DFT results

crystal	space group	system	functional	energy in PBE above the mixture of its competing phases [meV per atom]
ordered CaMg<sub>0.5</sub>Cd<sub>0.5</sub>	P4/mmm, No. 123	compare: mixture	PBE against the same mixture	12
ZrMgGe	Pnma, No. 62	compare: mixture	PBE against the same mixture	65
NiNdAs	P6<sub>3</sub>/mmc, No. 194	compare: mixture	PBE against the same mixture	-24
InCdNi<sub>3</sub>S<sub>2</sub>	R-3m, No. 166	compare: mixture	PBE against the same mixture	6
NiLaSb	P6<sub>3</sub>/mmc, No. 194	compare: mixture	PBE against the same mixture	-26
Mo<sub>3</sub>BaTe<sub>3</sub>	P6<sub>3</sub>/m, No. 176	compare: mixture	PBE against the same mixture	77
Pt<sub>2</sub>RhNi<sub>2</sub>Y	Cmmm, No. 65	compare: mixture	PBE against the same mixture	20
Tl<sub>5</sub>TmLi<sub>2</sub>	P4/mmm, No. 123	compare: mixture	PBE against the same mixture	30
PbHgPd	F-43m, No. 216	compare: mixture	PBE against the same mixture	27
UB6	Pm-3m	compare: mixture	PBE against the same mixture	112
Sn<sub>2</sub>BiTe<sub>2</sub>	R3m, No. 160	compare: mixture	PBE against the same mixture	149
TaNa<sub>3</sub>Te<sub>4</sub>	I-43m, No. 217	compare: mixture	PBE against the same mixture	59